With ωB97M-V/SMD//B3LYP-D4 with no outer waters, we obtain for [WO3(H2SiO4)]²⁻(aq) (distorted trigonal bipyramidal, singlet, ligand bound by 2 O, protonated at O ×2; ligand, in any protonation state: silicate) a lowest Wiberg bond order from W to the ligand's O of 0.34, a highest Wiberg bond order from W to the ligand's O of 0.55, a lowest tungsten–oxido Wiberg bond order of 1.43 and a greatest Wiberg BO of any W–oxo bond of 1.44. With ωB97M-V/SMD//B3LYP-D4 with no outer waters, we obtain for [WO3(O2)]²⁻(aq) (roughly trigonal bipyramidal, singlet, ligand bound by 2 O; ligand, in any protonation state: peroxide) a lowest Wiberg bond order from W to the ligand's O of 0.50, a highest Wiberg bond order from W to the ligand's O of 0.58, a lowest tungsten–oxido Wiberg bond order of 1.33 and a greatest Wiberg BO of any W–oxo bond of 1.40.